## Si, complex of a zinc substitutional and an interstitial iron atom, charge 0, spin 2, about Cs symmetry, nucleus: Si with 3 Si at 2.34 to 2.35 Å, 1 Zn at 2.43 Å and 1 Fe at 2.74 Å, 2.74 Å from the atom with the most spin
HSE06 hybrid DFT results
remark: the isotropic part lacks core polarization
isotropic part of the ²⁹Si hyperfine tensor: -14.1 MHz
²⁹Si anisotropic HFCC A$_{aniso}$ (A∥ = A$_{iso}$ + 2A_aniso): -1.41 MHz